DFT (r2SCAN) gives PdCuBe4 in F-43m (spin-orbit: if heavy) a phonon-limited resistivity at 300 K along the most conductive direction (r2SCAN, with any spin-orbit correction) of 7.03 uOhm cm, a resistivity anisotropy ρ_max/ρ_min (r2SCAN, with any spin-orbit correction) of 1.00, an electrical resistivity due to phonon scattering at 77 K in the Ziman approximation, using r2SCAN with any correction for spin-orbit interaction of 0.57 uOhm cm, a temperature coefficient of the phonon-limited resistivity at 300 K of 0.465 % per K, a r2SCAN Drude scattering time τ of electrons at 300 K, including any SOC correction of 17.1 fs and a ħω_p (r2SCAN, incl. any SOC correction) of 6.37 eV.